Simulation summary

formula & symmetry & case & method & mean atomic volume [Å³/atom] \\
\hline
ordered In$_{0.4}$Al$_{0.6}$P$_{0.4}$As$_{0.6}$ & R3m & (11$\bar{2}$0) in-plane biaxial strain of -0.5% & RPBE & 25.4 \\